{"compound": "As2SeZn4", "space_group": "#5", "method": "r2SCAN+rVV10", "density [g/cm³]": 5.68, "energy above competing phases [meV/atom]": 33, "cohesive energy [eV/atom]": 2.57}
{"compound": "CaO8TcV2", "space_group": "#12", "system": "start: r²SCAN", "method": "spin-polarised G0W0 from r2SCAN (with r2SCAN+U's spin-orbit coupling added)", "band gap by G0W0 from r2SCAN with spin-orbit coupling [eV]": 2.69, "splitting of the conduction edge between the spins by G0W0 from r2SCAN with spin-orbit coupling [eV]": 0.00, "margin from the conduction edge up to the lowest empty d level by G0W0 from r2SCAN with spin-orbit coupling [eV]": 0.00}